Calculated properties

Within r²SCAN, NbNi5 in C2/m is found to have an a of 8.072 Å, a lattice constant b of 3.553 Å, a c of 5.103 Å, a density ρ of 9.278 g/cm3, a ⟨d_NN⟩ of 2.489 Å and a conventional unit cell angle β of 109.1 °. Ti3HfCN3 in P4/mmm was studied in PET-OMat-S (machine-learned potential), where its E_f equals -1.6 eV/atom. Bi₃PdRh₄La₂ in P4̄m2 was studied in r²SCAN, where its density of states within about 0.2 eV of the Fermi energy equals 0.436 states/eV per atom, its isotropic shear modulus μ (Hill approximation) equals 26.19 GPa, its Young's modulus (Voigt–Reuss–Hill average) equals 72.65 GPa, its elastic stiffness coefficient c11 equals 135.0 GPa, its elastic stiffness coefficient c12 equals 96.22 GPa and its elastic stiffness coefficient c13 equals 90.04 GPa. C₄H₆N₄O₃Se₂ in P1̄ was studied in HISS (remark: doubtful), where its directionally averaged hole effective mass (harmonic mean) equals 5.312 m_0. Within PBEsol, AlCo₃Mn₅Nb₃ in P3m1 is found to have an E_f of -0.3 eV/atom. Within LDA, RbRhS2 in R-3m is found to have a theoretical band gap E_g of 0.9 eV. CdCu₂SiS₄ in I4̄2m was studied in BLYP, where its directionally averaged hole effective mass (harmonic mean) equals 0.488 m_0. ordered Ba₀.₂₅Sr₀.₇₅O₂ in Pmm2 was studied in r²SCAN, where its mean atomic volume equals 18 A^3/atom.